{"formula": "interstitial H near the interface of amorphous HfO2 on amorphous SiO2", "case": "0.5 Å into the amorphous SiO2 from interface 2, bonded to 1 O at charge +1, bonded to 1 Si at charge -1", "xc": "hybrid DFT (HSE06)", "remark": "one site in one model; this method missed its lab check", "ε(+1/-1) − E_VBM, a-HfO2 [eV]": 4.07, "depth of the (+1/-1) defect level below the conduction band edge of amorphous HfO2 [eV]": 1.49, "ε(+1/-1) − E_VBM, a-SiO2 [eV]": 4.54, "depth of the (+1/-1) defect level below the conduction band edge of amorphous SiO2 [eV]": 2.93}